Calculated properties

Al1 Ni1 [Pm-3m, no. 221], fully relaxed (123)[-1-11] shear deformation / r2SCAN / Ni–Ni distance for the most elongated Ni–Ni neighbor pair under 35% shear strain: 3.514 Å / Ni–Ni distance for the most elongated Ni–Ni neighbor pair under 36.8% shear strain: 3.540 Å / Ni–Ni distance for the most elongated Ni–Ni neighbor pair under 38.5% shear strain: 3.566 Å / Ni–Ni distance for the most elongated Ni–Ni neighbor pair under 42% shear strain: 3.613 Å / Ni–Ni distance for the most elongated Ni–Ni neighbor pair under 45.5% shear strain: 3.657 Å